Computed values

According to SevenNet-0 (machine-learned potential), MnNb4Ta3 in P4/mmm, no. 123 has an elastic constant C44 of 14.78 GPa, a Poisson's ratio (Hill average) of 0.450, a longitudinal speed of sound in a polycrystal of 4.401 km/s, a transverse speed of sound in a polycrystal of 1.333 km/s and an elastic Debye temperature of 174.6 K.
According to MACE-MPA-0 (machine-learned potential), RbCd4P2As in R-3m has an elastic constant C44 of 14.16 GPa and a Poisson's ratio (Hill average) of 0.306.
According to PET-OMat-S (machine-learned potential), AgPdSc in I4mm, no. 107 has an elastic constant C44 of 44.18 GPa and a Poisson's ratio (Hill average) of 0.355.
At the r²SCAN level, CdCsLiSe2 in I-4m2, no. 119 shows an elastic constant C44 of 12.49 GPa, a Poisson's ratio (Hill average) of 0.246, a longitudinal speed of sound in a polycrystal of 3.059 km/s, a transverse speed of sound in a polycrystal of 1.775 km/s and an elastic Debye temperature of 191.3 K.
At the MACE-MPA-0 (machine-learned potential) level, Al4CuNi2Pt in P4mm, no. 99 shows an elastic constant C44 of 90.54 GPa, a Poisson's ratio (Hill average) of 0.367, a longitudinal speed of sound in a polycrystal of 5.478 km/s, a transverse speed of sound in a polycrystal of 2.513 km/s and an elastic Debye temperature of 359.7 K.
At the SevenNet-l3i5 (machine-learned potential) level, Al2Te3 in R-3 shows an elastic constant C44 of 13.40 GPa, a Poisson's ratio (Hill average) of 0.309, a longitudinal speed of sound in a polycrystal of 3.237 km/s, a transverse speed of sound in a polycrystal of 1.703 km/s and an elastic Debye temperature of 188.2 K.
At the MACE-MPA-0 (machine-learned potential) level, Na4O4Pt in I4/m, no. 87 shows an elastic constant C44 of 13.95 GPa, a highest zone-centre vibration of the computed cell of 589.2 cm⁻¹, a Poisson's ratio (Hill average) of 0.305, a longitudinal speed of sound in a polycrystal of 3.618 km/s, a transverse speed of sound in a polycrystal of 1.916 km/s and an elastic Debye temperature of 265.5 K.
According to PET-OMAD-S (machine-learned potential), Ag3Cu4 in R3 has an elastic constant C44 of 28.28 GPa and a Poisson's ratio (Hill average) of 0.386.
At the MACE-MPA-0 (machine-learned potential) level, Cd2Hg2SSe3 in P3m1 shows an elastic constant C44 of 11.37 GPa, a Poisson's ratio (Hill average) of 0.354, a longitudinal speed of sound in a polycrystal of 3.049 km/s, a transverse speed of sound in a polycrystal of 1.449 km/s and an elastic Debye temperature of 156.8 K.
According to PET-OMat-S (machine-learned potential), Al5Fe3 in P4/mmm, no. 123 has an elastic constant C44 of 136.5 GPa, a Poisson's ratio (Hill average) of 0.217, a longitudinal speed of sound in a polycrystal of 7.586 km/s, a transverse speed of sound in a polycrystal of 4.562 km/s and an elastic Debye temperature of 646.9 K.
At the PET-OMAD-S (machine-learned potential) level, ZrTi2Si2 in P4/mbm shows an elastic constant C44 of 96.56 GPa, a highest zone-centre vibration of the computed cell of 433.4 cm⁻¹, an energy of mixing from Ti3Si2 and Zr3Si2 in the P4/mbm structure of 52.52 meV/atom, a Poisson's ratio (Hill average) of 0.210, a longitudinal speed of sound in a polycrystal of 7.130 km/s and a transverse speed of sound in a polycrystal of 4.319 km/s.
According to PET-OMAD-S (machine-learned potential), Y2RhGa3 in P63/mmc has an elastic constant C44 of 68.60 GPa, a Poisson's ratio (Hill average) of 0.257, a longitudinal speed of sound in a polycrystal of 4.730 km/s, a transverse speed of sound in a polycrystal of 2.707 km/s and an elastic Debye temperature of 340.9 K.
According to PET-OMAD-S (machine-learned potential), AuBa3 in R-3m, no. 166 has an elastic constant C44 of 3.81 GPa, a Poisson's ratio (Hill average) of 0.265, a longitudinal speed of sound in a polycrystal of 1.754 km/s, a transverse speed of sound in a polycrystal of 0.992 km/s and an elastic Debye temperature of 88.98 K.
At the PET-OMAD-S (machine-learned potential) level, Al4RhRu3 in I4/mmm, no. 139 shows an elastic constant C44 of 121.2 GPa, a Poisson's ratio (Hill average) of 0.276, a longitudinal speed of sound in a polycrystal of 6.492 km/s, a transverse speed of sound in a polycrystal of 3.613 km/s and an elastic Debye temperature of 508.0 K.
According to PET-OMat-S (machine-learned potential), NiSb2O6 in P42/mnm has an elastic constant C44 of 90.39 GPa and a Poisson's ratio (Hill average) of 0.304.
According to PET-OMat-S (machine-learned potential), Mg3RuRh2Sn3 in P-62m has an elastic constant C44 of 48.42 GPa, a Poisson's ratio (Hill average) of 0.319, a longitudinal speed of sound in a polycrystal of 4.594 km/s, a transverse speed of sound in a polycrystal of 2.369 km/s and an elastic Debye temperature of 299.5 K.
At the PET-OMat-S (machine-learned potential) level, Al2Pd7Sr3 in R-3m, no. 166 shows an elastic constant C44 of 29.67 GPa, a Poisson's ratio (Hill average) of 0.321, a longitudinal speed of sound in a polycrystal of 4.069 km/s, a transverse speed of sound in a polycrystal of 2.088 km/s and an elastic Debye temperature of 256.5 K.
According to PBE0+SOC, In2SiS in P-4m2 has an elastic constant C44 of 35.60 GPa, a Poisson's ratio (Hill average) of 0.286, a longitudinal speed of sound in a polycrystal of 4.567 km/s, a transverse speed of sound in a polycrystal of 2.499 km/s and an elastic Debye temperature of 276.2 K.
At the MACE-MPA-0 (machine-learned potential) level, MgY2MnB in P4/mmm shows an elastic constant C44 of 30.43 GPa, a Poisson's ratio (Hill average) of 0.233, a longitudinal speed of sound in a polycrystal of 4.356 km/s, a transverse speed of sound in a polycrystal of 2.570 km/s and an elastic Debye temperature of 307.4 K.
At the MACE-MPA-0 (machine-learned potential) level, Ir3Zn in P-6m2, no. 187 shows an elastic constant C44 of 79.09 GPa, a Poisson's ratio (Hill average) of 0.333, a longitudinal speed of sound in a polycrystal of 4.870 km/s, a transverse speed of sound in a polycrystal of 2.435 km/s and an elastic Debye temperature of 334.4 K.
According to MEAM (force field), Ag3Cu7 in P4mm, no. 99 has an elastic constant C44 of 81.86 GPa, a Poisson's ratio (Hill average) of 0.326, a longitudinal speed of sound in a polycrystal of 4.640 km/s, a transverse speed of sound in a polycrystal of 2.357 km/s and an elastic Debye temperature of 331.9 K.
According to PET-OMat-S (machine-learned potential), GeRh2SiZn4 in P-6m2, no. 187 has an elastic constant C44 of 46.30 GPa, a Poisson's ratio (Hill average) of 0.312, a longitudinal speed of sound in a polycrystal of 5.055 km/s, a transverse speed of sound in a polycrystal of 2.644 km/s and an elastic Debye temperature of 354.6 K.
According to PET-OMat-S (machine-learned potential), AgAu2BiCa4 in R-3m, no. 166 has an elastic constant C44 of 19.37 GPa, a highest zone-centre vibration of the computed cell of 188.8 cm⁻¹, an energy of mixing from Ca4Ag3Bi and Ca4Au3Bi in the R-3m structure of -2.930 meV/atom, a Poisson's ratio (Hill average) of 0.293, a longitudinal speed of sound in a polycrystal of 2.821 km/s and a transverse speed of sound in a polycrystal of 1.527 km/s.
According to PET-MAD-S 1.6 (machine-learned potential), ZrTi6Sb6 in P6/mmm has an elastic constant C44 of 58.06 GPa, a Poisson's ratio (Hill average) of 0.233, a longitudinal speed of sound in a polycrystal of 5.048 km/s, a transverse speed of sound in a polycrystal of 2.977 km/s and an elastic Debye temperature of 362.3 K.